Calculations on Sc$_{6}$Sb$_{2}$PS$_{3}$ (space group C2/m) with r²SCAN+SOC yield a density of electronic states g(E) within roughly 0.4 eV on either side of the Fermi level of 0.413 states/eV per atom.